| Formula | Space group | System | Functional | Remark | Result |
|---|---|---|---|---|---|
| AlCu3In2O6 | C2/m | - | PBE0 | - | theoretical band gap 2.67 eV |
| Ga2SeS | - | sheet | DFT-r2SCAN | doubtful | ionization energy 6.45 eV |
| Ga2SeTe2 | - | sheet | PET-OMAD-S (machine-learned potential) | - | mean in-plane Young's modulus of the sheet 55.24 N/m |
| Al2O7Zr2 | C2/m | - | vdW-DF-C09 | - | formation energy -3.21 eV per atom |